Simulation summary

r2SCAN run on rhombohedral Tc₂MnBe₁₆ (space group No. 160), neutral missing Mn atom (VMn), at the Mn-rich extreme finished: formation energy before relaxation = 1.74 eV, ΔM_tot = 2.4 Bohr magnetons